We ran r2SCAN on the (11-20) surface plane of AgNi (P-6m2, hexagonal) (6.7 Å slab) and found that its work function is 4.2 eV.
We ran PBE on PtCo₃Si₄ (R3, rhombohedral) and found that its volume is 12 Å³ per atom.
We ran r2SCAN on a Br_Te center (site 2 of 2) in Cd₅S₂SeTe₂ (Cm, monoclinic) (1 of 6 replaced) and found that its lattice constant a is 7.595 Å, its lattice constant b is 4.381 Å, its lattice constant c is 18.20 Å, its mean distance from the doped site to its 4 nearest neighbours is 2.925 Å and its change in volume per atom is 0.576 %.
We ran r2SCAN+rVV10 on a sheet of WMoO6 (Pmn21) (1 layer) and found that its formation energy is -2.1 eV per atom.
We ran PET-OMat-S (machine-learned potential) on the (010) surface of Ni2GeSi (Pmn21) (10.5 Å film) and found that its surface energy is 1.5 J/m².
When SnPb₃S₄ (P4/mmm, tetragonal) is calculated with PBE, the formation energy is -0.5 eV per atom.
When ordered Cd₀.₅Zn₀.₅Te (R3m, rhombohedral) is calculated with r2SCAN, the lattice constant a is 4.471 Å and the lattice constant c is 22.06 Å.
When a neutral Si_C center (site 1 of 3) in moissanite-6H (silicon carbide) (C-rich environment, 48 atoms per supercell) is calculated with WC (remark: doubtful: it includes the strain energy of another functional's geometry), the formation energy is 5.4 eV.